Q: What does PBEsol give for a neutral vacant selenium site (VSe) in tetragonal Mg3 S2 Se1 [I-4m2, no. 119] (30-atom cell)?
A: The average outward movement of the atoms coordinating the defect site is -0.300 Å and the maximum host-atom displacement is 0.303 Å.